Calculated properties

InGaZnO$_{4}$ (amorphous, quench rate = 270 K/ps), O atom (bonded to 2 In and 1 Ga; 3.98 Å from the defect) at interstitial H (charge -1; as H on metal; nearest metals In at 1.7 Å, Zn at 3.0 Å, Ga at 3.2 Å, Zn at 3.4 Å and Zn at 3.5 Å) | LAK on r2SCAN geometries (remark: such values missed their lab check; a learned potential made the glass; usually not the lowest form at this charge) | electric quadrupole coupling constant C_Q of the O-17 nucleus: 5.50 MHz
Si(100)-2×1:Cl, with a single Cl on every dimer atom, aniline adsorbed, 1.18 nm² periodic slab model | transition-state theory on r2SCAN+rVV10 (remark: not checked against measurements) | log10 of the molecular desorption rate constant in s⁻¹ at 150 °C: 12.9
Mo in place of one Si atom in the top plane of the Si-terminated NiSi2(111) surface, Mo relaxes off the site | BEEF-vdW on rescaled rev-vdW-DF2 geometries (remark: the same calculation in rev-vdW-DF2 missed its lab check on pure metals) | substitution energy of Mo for Si relative to bulk Mo and bulk Si: 0.23 eV | impurity segregation energy, E(this site) − E(same site type 4.6 Å deep): -0.36 eV
O-site N dopant in amorphous InGaZnO (In/Ga/Zn = 2/1/1), O site with d(O–Ga) = 1.84 Å, d(O–Zn) = 1.86 Å, d(O–In) = 2.14 Å in the defect-free cell | HSE06 (relaxed in HSE06) (remark: a learned potential made the glass; not checked against measurements, and a related check on crystals missed; the RPA puts such levels lower in energy; one site in one model; includes a lasting rearrangement of the glass) | (+/-) transition level below the conduction band: 0.56 eV
the gas-phase protolysis WOCl4 + H2O2 → WO(OOH)Cl3 + HCl | transition-state theory with Eckart tunneling on ωB97M-V//ωB97X-D3(BJ) (remark: this method missed its lab check on rates) | log10 of the ratio of reaction rate to collision rate at 100 °C in the high-pressure limit: -8.0 | log10 of the ratio of reaction rate to collision rate at 200 °C in the high-pressure limit: -7.4 | log10 of the ratio of reaction rate to collision rate at 300 °C in the high-pressure limit: -7.0 | log10 of the ratio of reaction rate to collision rate at 400 °C in the high-pressure limit: -6.6
HNMe2 adsorbed on hydroxylated bixbyite In2O3(111), with 3.4 bridging OH per nm², non-dissociative adsorption, θ = 0.56 nm⁻² | r2SCAN+rVV10 | shortest interfacial N-In bond, adsorbate N to substrate In: 2.35 angstrom | shortest N-H···O hydrogen bond length, from adsorbate H to acceptor O: 1.92 angstrom | largest Δr(C–N) upon adsorption: 0.017 angstrom | largest Δr(N–H) upon adsorption: 0.017 angstrom
clean Ge(001)-(2×1), reaction AsH3(g) → AsH2* + H* (dissociative adsorption; AsH2 goes to the Ge atom and H to the Sn atom) at neighbouring atoms of two dimers in one row (bare Ge and bare Sn), 2.56 nm² simulation cell | transition-state theory on rev-vdW-DF2//r2SCAN+rVV10 (remark: r2SCAN+rVV10 missed its lab check on barriers) | lg(r/s⁻¹) per free surface site, gas → TS, 1 Torr, 300 °C: 2.1 | lg(r/s⁻¹) per free surface site, gas → TS, 1 Torr, 400 °C: 2.2 | lg(r/s⁻¹) per free surface site, gas → TS, 1 Torr, 500 °C: 2.2
reaction Rh(cod)(Cp)* + O* → Rh(cyclo[CH2CH2CHCHCH2CHCHCH])(Cp)* + OH* on Rh(111) precovered with 7.6 O per nm², 1.57 nm² cell, cod: 1,5-cyclooctadiene | r2SCAN+rVV10//rev-vdW-DF2 (remark: the same calculation in rev-vdW-DF2 missed its lab check on clean surfaces' barriers; the layer rearranges into a higher form than its reference, and a lower one may exist; the search may have missed a lower arrangement of the layer; the slab's lower magnetic state isn't used; the clean surface's cell may differ in width; it binds differently on the clean surface) | coverage-induced shift of the transition-state energy from its clean-surface value, both relative to the gas phase: 0.76 eV